{"formula": "GaSb₃O₆", "sg": "Cc, no. 9", "xc": "r²SCANh, of the electrons alone, at long wavelengths", "birefringence magnitude": 0.080, "refractive index (RI)": 2.011}